We ran DFT-r2SCAN on the point defect Si_Ga (site 1 of 4) in In2Ga4As5Sb (Pm) (substituted fraction x = 1/8) and found that its calculated energy gap between occupied and unoccupied states is 0.000 eV.
When the neutral point defect V_Sn (site 3 of 3) in Sn5Ge11 (P-4m2) (32-atom host supercell) is calculated with DFT-PBEsol, the calculated energy gap between occupied and unoccupied states is 0.000 eV.
We ran HISS on the point defect Si_Bi in a sheet of SrBiSe2F (substituted fraction x = 1/4) and found that its calculated energy gap between occupied and unoccupied states is 0.000 eV.
When the neutral point defect V_O in rhombohedral LaCoO3 (40-atom host supercell) is calculated with r²SCAN+rVV10, the calculated energy gap between occupied and unoccupied states is 0.000 eV.
We ran DFT-HSE06 on the point defect Ge_Bi (8-fold site) in Bi3O4Br (P4/mmm) (substituted fraction x = 1/12) and found that its calculated energy gap between occupied and unoccupied states is 1.126 eV, its net magnetic moment of the simulation cell (spin only) is 1 μ_B and its largest local spin magnetic moment μ_spin is 0.387 μ_B.
When a neutral S-on-B antisite in CuBSSe (I212121) (32-atom cell) is calculated with DFT-PBEsol, the calculated energy gap between occupied and unoccupied states is 0.000 eV.
When the neutral point defect Al_i in In3AlP2As2 (P3m1) (32-atom host supercell) is calculated with sX-LDA, the calculated energy gap between occupied and unoccupied states is 0.000 eV.
We ran PBE0 on N substituting for O (next to 1 Zr) in SrLa2ZrO6 (R3) (16.7% N) and found that its calculated energy gap between occupied and unoccupied states is 2.762 eV, its net magnetic moment of the simulation cell (spin only) is 1 μ_B and its largest local spin magnetic moment μ_spin is 0.548 μ_B.
When Ga substituting for Zn in ZnSnAsSb (Cc) (1 in 8) is calculated with r²SCAN+D3(BJ), the calculated energy gap between occupied and unoccupied states is 0.000 eV.
We ran HSE06+D3(BJ) on the point defect Nb_Ga in hexagonal GaTe (substituted fraction x = 1/16) (remark: doubtful: a missing or small moment may come from starting with too little spin, or none) and found that its calculated energy gap between occupied and unoccupied states is 0.000 eV.
When the point defect Si_Al (site 5 of 7) in GaAl7P7As (Cm) (doped with 14.3% silicon) is calculated with OFR2, the calculated energy gap between occupied and unoccupied states is 0.000 eV.
When the point defect As_S (site 2 of 6) in W2S3Te (P3m1) (substituted fraction x = 1/18) is calculated with rev-vdW-DF2, the calculated energy gap between occupied and unoccupied states is 0.000 eV.
We ran DFT-r2SCAN on the neutral point defect Cr_Mg in MgScCrS4 (Imma) (28-atom host supercell) and found that its calculated energy gap between occupied and unoccupied states is 0.193 eV and its calculated width of the largest electronic gap close to EF is 0.228 eV.
We ran DFT (LDA) on the neutral point defect V_Se in PbSn2SSe2 (I4/mmm) (30-atom host supercell) (remark: doubtful: the cells may differ in a second way, such as a distortion that only some of them made, so their differences needn't come from the stated change) and found that its calculated energy gap between occupied and unoccupied states is 0.053 eV.
When the point defect Te_Sb in LaGaSbBi (C222_1) (doped with 10% tellurium) is calculated with DFT-HSE06, the calculated energy gap between occupied and unoccupied states is 0.000 eV.
When the neutral point defect V_Sn (site 1 of 5) in Sn5Ge6Si5 (P1) (32-atom host supercell) is calculated with DFT-HSE06, the calculated energy gap between occupied and unoccupied states is 0.000 eV.